Task: estimate the HSE06 result for the complex formed by a Ca-on-Ga substitution and a S-on-N substitution (CaGa–SN) in wurtzite gallium(III) nitride (net spin 1 μB at charge +1 and 0 μB at charge 0).
Answer: ΔQ in the one-dimensional configuration coordinate diagram (+1/0) 1.89 amu^½ Å and maximum atomic displacement between charge states +1 and 0 0.12 Å

Q: What does HSE06 give for an Os-on-Ti substitution (OsTi) in rutile titania in #136 (net spin 2 μB at charge +2 and 3 μB at charge +1) (remark: depends on the cell's size)?
A: The ΔQ in the one-dimensional configuration coordinate diagram (+2/+1) is 1.74 amu^½ Å and the maximum atomic displacement between charge states +2 and +1 is 0.09 Å.

Q: What does DD-r2SCAN give for a Hg-on-Al substitution (HgAl) in corundum (aluminum oxide) (net spin 1 μB at charge +2 and 2 μB at charge +1)?
A: The ΔQ in the one-dimensional configuration coordinate diagram (+2/+1) is 1.71 amu^½ Å and the maximum atomic displacement between charge states +2 and +1 is 0.11 Å.

Task: estimate the HISS result for the complex formed by a Zr-on-Ga substitution and the Ga vacancy (ZrGa–VGa) in β-gallium(III) oxide in #12 (on the Ga site with 4 O neighbours at a mean 1.84 Å and the Ga site with 4 O neighbours at a mean 1.84 Å, net spin 2 μB at charge 0 and 1 μB at charge -1) (remark: it has rearranged away from the named sites; one charge is never the lowest (negative U)).
Answer: ΔQ in the one-dimensional configuration coordinate diagram (0/-1) 2.82 amu^½ Å and maximum atomic displacement between charge states 0 and -1 0.22 Å

Task: estimate the HSE06 result for the complex formed by a C-on-Si substitution and the N vacancy (CSi–VN) in β-silicon nitride (on the N site with 3 Si neighbours at a mean 1.74 Å, net spin 1 μB at charge 0 and 0 μB at charge -1, in a metastable form at charge 0).
Answer: ΔQ in the one-dimensional configuration coordinate diagram (0/-1) 1.22 amu^½ Å and maximum atomic displacement between charge states 0 and -1 0.25 Å

Task: estimate the HISS result for a Se-on-O substitution (SeO) in baddeleyite (zirconium dioxide) (on the O site with 3 Zr neighbours at a mean 2.09 Å, net spin 1 μB at charge +3 and 0 μB at charge +2) (remark: it has rearranged away from the named sites; one charge is never the lowest (negative U)).
Answer: ΔQ in the one-dimensional configuration coordinate diagram (+3/+2) 2.54 amu^½ Å and maximum atomic displacement between charge states +3 and +2 0.26 Å

Q: What does HSE06 give for the complex formed by a Si-on-Hf substitution and the H interstitial (Si_Hf–H_i) in monoclinic hafnia (net spin 1 μB at charge 0 and 0 μB at charge -1) (remark: one charge is never the lowest (negative U))?
A: The ΔQ in the one-dimensional configuration coordinate diagram (0/-1) is 2.81 amu^½ Å and the maximum atomic displacement between charge states 0 and -1 is 1.02 Å.

Task: estimate the DD-r2SCAN result for Sb on Si's site next to interstitial Si in diamond cubic Si in Fd-3m (net spin 0 μB at charge +3 and 1 μB at charge +2, in a metastable form at charge +2) (remark: the pair isn't bound at some charges).
Answer: ΔQ in the one-dimensional configuration coordinate diagram (+3/+2) 2.84 amu^½ Å and maximum atomic displacement between charge states +3 and +2 0.48 Å